First-principles data

compound & system & functional & remark & shortest Ge-S distance (Ge with 5 neighbors) [Å] & longest Ge-S distance (Ge with 5 neighbors) [Å] \\
\hline
an SnS-type monolayer of GeS & at -2% biaxial strain, uniform polarization reversal at fixed lattice, at the transition state & r²SCAN+rVV10 & not checked against measurements & 2.33 & 3.28 \\